Simulation summary

Task: estimate the GGA-PBEsol result for AlO₂SY (P4mm, no. 99) (-2.4% biaxial strain in the (001) plane).
Answer: median energy of the optical transitions 7.690 eV, energy relative to the unstrained cell 17.56 meV/atom and mean in-plane stress, positive in tension -8.261 GPa

Q: What does r²SCAN give for HgPbS (P3m1)?
A: The median energy of the optical transitions is 3.039 eV.

Task: estimate the mBEEF result for RbLiGeF6 (P312) (+3% biaxial strain in the (11-20) plane).
Answer: median energy of the optical transitions 16.48 eV

Q: What does TASK give for CsF₆I (R3̄m, no. 166)?
A: The median energy of the optical transitions is 9.864 eV.

Task: estimate the GGA-PBEsol result for tetragonal O₃W (P4/ncc, no. 130) (+1.5% uniaxial strain along [001]).
Answer: median energy of the optical transitions 4.511 eV and uniaxial stress, positive in tension 2.593 GPa

Task: estimate the LDA result for BeGeNa₂P₂ (P3m1, no. 156) (on the lattice of Na2BeGeAs2).
Answer: median energy of the optical transitions 3.312 eV

Q: What does r²SCAN give for La₄O₁₀TiZr (Amm2, no. 38)?
A: The median energy of the optical transitions is 8.265 eV.

Q: What does TM give for Al₂B₆N₅P₃ (P3m1, no. 156)?
A: The median energy of the optical transitions is 7.150 eV.

Q: What does GGA-PBEsol give for Ge₃PbTe₄ (R3m, no. 160)?
A: The median energy of the optical transitions is 1.706 eV.

Task: estimate the optB88-vdW result for O₃SnTi (R3̄c, no. 167).
Answer: median energy of the optical transitions 4.427 eV

Task: estimate the rev-vdW-DF2 result for CH₄ (I4̄3m, no. 217).
Answer: median energy of the optical transitions 11.89 eV

Q: What does GGA-PBEsol give for Sr2HfTiO6 (P4/mmm)?
A: The median energy of the optical transitions is 7.079 eV.

Task: estimate the GGA-PBEsol result for Cl₆SnTi (Fm3̄m, no. 225).
Answer: median energy of the optical transitions 3.337 eV

Task: estimate the optB86b-vdW result for chalcopyrite As₂MgSi (-4.5% biaxial strain in the (100) plane).
Answer: median energy of the optical transitions 3.982 eV, energy relative to the unstrained cell 28.28 meV/atom and mean in-plane stress, positive in tension -4.418 GPa

Task: estimate the r²SCAN result for O₂Ti (P6₃/mmc, no. 194).
Answer: median energy of the optical transitions 6.894 eV

Q: What does v2-sregTM give for Al4CO4 (Cmc21) (+1% uniaxial strain along [100])?
A: The median energy of the optical transitions is 9.073 eV.

Q: What does TASK give for LiAgAl2Sn2Se8 (Imm2)?
A: The median energy of the optical transitions is 5.847 eV.

Task: estimate the GGA-PBEsol result for AlNbO₇Sc₂ (C2/m, no. 12) (C2/m order with 0% unlike pairs).
Answer: median energy of the optical transitions 7.716 eV and energy relative to the Cm order 84.81 meV/atom

Task: estimate the GGA-PBEsol result for Ca₂O₆PbZr (P2₁/c, no. 14) (on the lattice of Sr2ZrPbO6).
Answer: median energy of the optical transitions 6.377 eV

Task: estimate the GGA-PBEsol result for F₈InNa₅ (R3̄m, no. 166) (started as C2/m).
Answer: median energy of the optical transitions 12.73 eV and energy relative to the R-3m structure 0.00 meV/atom

Task: estimate the HSE06+BSE result for Zr4Au4AlGa3 (P-43m).
Answer: median energy of the optical transitions 2.622 eV

Task: estimate the r2SCAN+rVV10 result for GeO₃Sn (P3̄1m, no. 162).
Answer: median energy of the optical transitions 6.448 eV

Task: estimate the TM result for Al₂P₂Sr (P6₃/mmc, no. 194).
Answer: median energy of the optical transitions 3.883 eV

Q: What does rev-vdW-DF2 give for HfS₆Se₂Sn₃ (P3m1, no. 156)?
A: The median energy of the optical transitions is 4.267 eV.